{"compound": "interstitial-type H defect near the boundary of non-crystalline HfO2 on non-crystalline SiO2", "system": "0.4 Å from interface 2 in a-SiO2, bonded to 1 O for q = +1 and to 1 Si for q = -1", "method": "HSE06", "remark": "one site in one model; shallow levels aren't counted; its depth differs with its charge", "lowest-formation-energy charge state with the Fermi level at the valence band edge of amorphous HfO2 [e]": 1, "stable charge state at the CBM of amorphous HfO2 [e]": -1}
{"compound": "an O vacancy near the interface of amorphous HfO2 on amorphous Al2O3", "system": "0.5 Å into the amorphous Al2O3 from interface 2, at a site bonded to 2 Al + 1 Hf", "method": "HSE06", "remark": "one site in one model; shallow levels aren't counted; a nearby site is lower; a lower state of another sort isn't counted; a lower structure may be missing", "lowest-formation-energy charge state with the Fermi level at the valence band edge of amorphous HfO2 [e]": 2, "stable charge state at the CBM of amorphous HfO2 [e]": -2}